Computed values

DFT (PBE) gives Hf1 O8 Ti2 Zr1 in C222, orthorhombic (remark: doubtful: the cell and its end members may not have kept one structure) a mixing energy relative to ZrTiO4 and HfTiO4 in the I-4m2 structure of 0.600 meV atom⁻¹.